Calculated properties

low-density amorphous InGaZnO4 (5.53 g/cm³), Zn atom (bonded to 5 O at 1.97 to 2.42 Å), no defects, quench #1
functional: r2SCAN with semicore states
remark: such values missed their lab check; a learned potential made the glass
⁶⁷Zn quadrupole coupling constant (C_Q): 16.6 MHz